## SnGeSb4Te8 in Pm, No. 6, nanosheet, layer count 2
PBEsol+D3 results
computed band gap: 0.00 eV